DFT results

At the ωB97X-D3(BJ) level, the product complex of the gas-phase silylation Co(acac)2 + SiH2Cl2 → Co(SiHCl2)(acac) + Hacac (quartet; Hacac: acetylacetone (enol), acac: acetylacetonate) shows a length of the Co–O bond that is cleaved in the reaction of 2.05 Å, a MBO(Co–O) for the bond broken during the reaction of 0.30, a length of the H–Si bond that is cleaved in the reaction of 4.51 Å, a MBO(H–Si) for the bond broken during the reaction of 0.00, a Co–Si distance (bond formed in the reaction) of 2.40 Å and a Mayer bond order for the cobalt–silicon bond established in the course of the reaction of 0.88.

At the r2SCAN molecular dynamics level, one impact of a neutral 25 eV Cl atom on restructured a-Si3N4 with NH2 and NH (incident along the normal, on a line that passes 1.12 Å from N 4.2 Å below the top and 0.41 Å from Si 5.2 Å below the top, slab at 0 K, depths below the host's highest atom, negative above it) (remark: one trajectory, not a mean; a learned potential made the glass) shows an instantaneous slab kinetic energy (t = 0.8 fs) of 0.00 eV, an instantaneous slab kinetic energy (t = 6.1 fs) of 0.02 eV, an instantaneous slab kinetic energy (t = 11.4 fs) of 0.04 eV, an instantaneous slab kinetic energy (t = 16.8 fs) of 0.06 eV, an instantaneous slab kinetic energy (t = 22.1 fs) of 0.17 eV and an instantaneous slab kinetic energy (t = 27.5 fs) of 0.32 eV.

According to harmonic transition-state theory on rev-vdW-DF2, Si2Cl6* dissociation into SiCl2SiCl3* and Cl* on Si-terminated TaSi2(10-12) with 5.2 preadsorbed I atoms per nm² (1.53 nm² cell) (remark: this method missed its lab check on clean surfaces' barriers; the saddle has no imaginary mode on a rigid slab; may be too fast, as any rise to the separated fragments isn't counted) has a log10 kf(200 °C) in s⁻¹ of -3.1, a log10 kf(300 °C) in s⁻¹ of -0.6, a log10 kf(400 °C) in s⁻¹ of 1.2 and a log₁₀ of the reaction probability per gas-surface collision at 300 °C, without blocking by the layer of -12.9.

According to r²SCAN, the complex formed by Be in an interstitial position and a substitutional As impurity at the N site (Be_i–As_N) in GaN (charge +2, Cs symmetry, local vibrational mode: the 3rd highest of 7, mostly of atoms other than the defect's Be, in a phonon gap) (remark: its lab check passed, but had no case like this) has a harmonic vibrational frequency of 504 1/cm.

At the r2SCAN+rVV10 level, a parallel bilayer of WSi2N4 sliding from AbBcBbA BcCaCcB to AbBcBbA CaAbAaC stacking (at +2% biaxial strain, sites lettered from the bottom, anions in capitals) (remark: this method missed its lab check) shows a domain wall width w_shear (FK model) of 6.78 nm.

According to r2SCAN + transition-state theory, interstitial H in amorphous In-Ga oxide (In:Ga = 1:1) (mean over sites) (remark: a learned potential made the glass; not checked against measurements; leaves out hops that are too fast for the theory, which lowers the mean) has a log10 of the intersite proton jump rate in Hz at 400 °C, lowest-barrier hop between O sites, charge state +1 of 8.2.

At the HSE06 on r2SCAN geometries level, a Ga atom (bonded to 5 O; 3.88 Å from the defect) at interstitial H (charge -1; as a hydroxyl; nearest metals Zn at 2.4 Å, In at 2.6 Å, In at 2.7 Å, In at 3.0 Å and In at 3.3 Å) in amorphous In-Ga-Zn oxide (In:Ga:Zn = 4:1:1) (remark: such values missed their lab check; a learned potential made the glass; metals trap two of the electrons, and in HSE06 such forms are almost never as stable as charge +1; includes a lasting rearrangement of the glass; the sign means little, as η is near 1) shows a C_Q(⁷¹Ga) of 17.5 MHz.

At the RPBE//r2SCAN+rVV10 level, the etch step *HfF4 + *O + HF(g) + HF(g) → *HfF4-F + *O-H + HF(g) (HF splitting its H-F bond over HfF4 and O, with a second HF as the proton's relay) on m-HfO2(-111) fluorinated to 18.3 F per nm² (at a site where one Hf atom starts bonded to O at 1.96, O at 1.98, O at 2.22, F at 2.01, F at 2.05, F at 2.14, F at 2.34 Å, 1.31 nm² cell) (remark: not checked against measurements; the surface is metastable, as it has a lower form) shows a co-adsorption energy of both molecules before reaction (negative if bound) of -0.19 eV and a reaction energy at infinite separation of both reactants and products of 1.42 eV.